DFT results

At the DFT-PBEsol level, a free-standing 2D crystal of SnInBiTe₄ (uniaxial strain εxx = +2%, x ∥ shortest lattice vector) (remark: doubtful) shows an ionization potential (IP) of 5.1 eV.
According to DFT-HSE06, In5AlP6 (space group Pm) (on the lattice of In5AlAs6) has a mean nearest-neighbour (NN) spacing of 2.572 Å and a mean distance between the phosphorus site and the 4 closest atoms of 2.612 Å.